Calculated properties

compound, space group, method, remark, result
In₄LaPt, Cmcm, r2SCAN, -, unscreened intraband plasma energy 4.30 eV; minimum unscreened plasma energy over polarizations 3.43 eV; lowest plasmon excitation energy 12.15 eV; plasmonic figure of merit −ε′/ε″ at 633 nm 0.31; solar absorptance of an opaque sample 36 %; T_lum (film thickness 10 nm) 21 %
ZnAl2S4, Pm, r2SCAN, -, heat of formation -1.1 eV/atom
AuLa₃Rh₈, R3̄m, r2SCAN, "metallic, and in good metals electrons carry most of the heat", Pugh's ductility index (B/G) 3.24; longitudinal sound velocity 4.43 km s⁻¹; shear sound velocity 2.07 km s⁻¹; average elastic wave velocity vm 2.34 km s⁻¹; θD 263 K; minimum lattice thermal conductivity κ_min 0.68 W/mK
BrCaCl₂Li, P2₁/m, r2SCAN+rVV10, -, hole effective mass at 8° from the c axis 3.3 m₀; hole effective mass along b 3.7 m₀; hole effective mass at 8° from the normal to the bc plane 4.5 m₀
C₁₀H₁₂I₂N₂, P1̄, r2SCAN+rVV10, -, energy above hull (E_hull) 164 meV atom⁻¹; cohesive energy Ec 4.64 eV/atom; theoretical density 2.30 g/cm^3; ΔHf (incl. SOC) -0.114 eV/atom
AuSrTe₃Y, P2₁/m, r2SCAN+rVV10, -, energy above hull (E_hull) 13 meV atom⁻¹; cohesive energy Ec 4.32 eV/atom; theoretical density 6.79 g/cm^3; ΔHf (incl. SOC) -1.373 eV/atom
ORhSc₃, Cmcm, r2SCAN, -, mean Bader atomic volume of scandium 11.9 Å^3; mean Bader atomic volume of rhodium 31.1 Å^3; mean Bader atomic volume of oxygen 12.8 Å^3
CdF₆PdRb, Imma, r2SCAN, -, energy above hull (E_hull) 48 meV atom⁻¹; cohesive energy Ec 3.43 eV/atom; theoretical density 4.82 g/cm^3
MnPd₆Zn₅, Cmmm, r2SCAN, -, stiffness matrix element C11 223 GPa; stiffness matrix element C12 113 GPa; stiffness matrix element C13 138 GPa; stiffness matrix element C22 227 GPa; stiffness matrix element C23 138 GPa; stiffness matrix element C33 183 GPa
Br₈CeNaSn₂, P2/m, r2SCAN+U, -, absolute difference between majority- and minority-spin VBM energies 0.16 eV; E_CBM(opposite spin) − E_CBM 0.72 eV
HfIn₅Mg₄, P4/mmm, r2SCAN, -, lightness in the CIE L*a*b* color space 88; redness (a*) 2; yellowness (b*) 0.00; chroma C* 2
La2Zn4Ge3Si, P-4m2, r2SCAN, -, real relative permittivity (n² − k²) at 633 nm 0.79; ε″(633 nm) 28